| Compound | System | Method | Remark | Length of the new C-O bond in the product [Å] | Length of the new O-Hf bond in the product [Å] |
|---|---|---|---|---|---|
| OH-terminated amorphous HfO₂ (6.7 OH nm⁻²) | reaction acetone → acetone* (bound by its C and its O), 1.19 nm² cell | r²SCAN+rVV10 | one patch of a glass that a learned potential made | 1.56 | 2.05 |